First-principles data

## SnCdAsSb(010) (space group Cc, No. 9), 17.9 Å thick
GGA-PBEsol results
CBM depth below vacuum: 4.39 eV

## orthorhombic CrYO3(001), 7.8 Å thick
GGA-PBEsol results
remark: not the ground state
CBM depth below vacuum: 3.55 eV

## CdBeSe2(010) (space group Pmc2_1, No. 26), 13.9 Å thick
GGA-PBEsol results
CBM depth below vacuum: 3.73 eV

## zircon-type ScVO4 (space group I41/amd), (110) surface, 9.6 Å film
BLYP results
CBM depth below vacuum: 4.72 eV